Calculated properties

* CaMgMn3O8 in #8: MACE-MPA-0 (machine-learned potential) G_VRH 50.43 GPa, E_VRH 132.6 GPa, frequency of the highest optical mode at Γ in the computed cell 612.8 1/cm, mixing enthalpy with respect to C2/m Ca2Mn3O8 and C2/m Mg2Mn3O8 20.32 meV atom⁻¹, isotropic Poisson ratio (VRH) 0.315, polycrystalline longitudinal elastic wave velocity v_l 6.816 km/s
* HgLiTe in #62: r2SCAN electronic DOS in a window of about ±0.4 eV centered on the Fermi energy 0.272 states/eV per atom